1. ZnAuSr (P-6m2): r2SCAN CIE L* 79, a* -1, color parameter b* -4, chroma in the CIE L*a*b* colour space 4
2. Pd21Ca2Si6 (Fm-3m): r2SCAN minimum palladium–silicon bond distance d_min 2.38 Å, d_NN(Pd–Pd) 2.69 Å, minimum calcium–palladium bond distance d_min 2.83 Å